| compound | symmetry | system | functional | result |
|---|---|---|---|---|
| BaRhCoP<sub>2</sub> | I-4m2 | at the lattice parameters of BaRhCoAs<sub>2</sub> | DFT-LDA | density of states within about 0.2 eV of the Fermi level 0.884 states/eV per atom; spin polarisation near the Fermi level 11.84 %; largest spin moment on one atom 0.412 μB |
| LaAgO<sub>2</sub> | P6<sub>3</sub>/mmc | - | hybrid DFT (HSE06) | formation energy -2.33 eV/atom |
| Ba2AsCl | R-3m | - | PET-OMAD-S (machine-learned potential) | bulk modulus 27 GPa |
| ordered HgSe<sub>0.8</sub>Te<sub>0.2</sub> | R-3m | - | DFT (r2SCAN) | lowest optical phonon at the zone centre (negative if imaginary) -77.76 cm⁻¹ |